Simulation summary

Task: estimate the HSE result for O on C's site next to P on Si's site in 4H-SiC (space group P63mc) (4H polytype, charge +2, spin 1/2, on the hexagonal site of C and the quasi-cubic site of Si, about Cs symmetry, nucleus: C with 4 Si at 1.87 to 1.90 Å, 4.57 Å from the atom with the most spin, mean of 2 alike).
Answer: smallest-magnitude principal value of the ¹³C hyperfine tensor 11.0 MHz, A(¹³C) principal value (second largest in magnitude) 11.1 MHz, principal ¹³C hyperfine coupling constant of largest magnitude 16.1 MHz and core-polarization contribution to the ¹³C isotropic hyperfine coupling constant -1.47 MHz

Task: estimate the HSE result for a substitutional oxygen dopant in C (carbon) (space group #227) (charge -1, spin 1/2, about Cs symmetry, nucleus: C with 4 C at 1.54 to 1.55 Å, 2.51 Å from the atom with the most spin, mean of 2 alike).
Answer: smallest-magnitude principal value of the ¹³C hyperfine tensor 15.9 MHz, A(¹³C) principal value (second largest in magnitude) 16.1 MHz, principal ¹³C hyperfine coupling constant of largest magnitude 20.4 MHz and core-polarization contribution to the ¹³C isotropic hyperfine coupling constant -0.78 MHz